First-principles data

Task: estimate the r²SCAN+rVV10 result for tetragonal (P4mm) BaTiO$_{3}$(001) sandwiched between SrO-terminated SrRuO$_{3}$(001) electrodes under short-circuit conditions (t$_{FE}$ = 17 cation layers, TiO$_{2}$-terminated, film strain ε$_{xx}$ = ε$_{yy}$ = -2.2%, cubic perovskite SrRuO$_{3}$ strained to the FE lattice, sharp interfaces, single domain) (remark: not checked against measurements; sensitive to spin; a band edge is near the Fermi level in r2SCAN+rVV10, so carriers may spill into the film).
Answer: electric displacement field in the film's middle 34.5 μC/cm²